r²SCAN run on Cd2PI (Pna21) finished: density = 4.92 g/cm³, energy above competing phases = -18 meV/atom, cohesive energy = 2.10 eV/atom
r²SCAN+U run on Nb₁₁VO₁₂ (#139) finished: shear modulus = 152 GPa, Young's modulus = 379 GPa
r²SCAN run on MnNi2 (I41/amd) (remark: the magnetic order is undecided) finished: net moment = 1.63 μB/atom
HSE06+D3 run on W₇Te₆S₈ (#174) finished: volume = 20.7 Å³/atom
r²SCAN run on ZnGaON (112̄0) surface (#156) finished: surface energy = 1.60 J/m2
r²SCAN+rVV10 run on BaSr₃Zn₄Sn₁₉ (#161) finished: lattice thermal conductivity in its best direction at 300 K by the Boltzmann equation in r2SCAN = 0.62 W/(m K)
r²SCAN run on BaAgCuSiSe₄ (#9) finished: energy of formation = -0.92 eV/atom
r²SCAN with the coupling to phonons run on LiNiH₃ (#221), spin-orbit: if heavy finished: Sommerfeld coefficient γ in r2SCAN, with any correction for spin-orbit coupling = 2.07 mJ/(mol K²)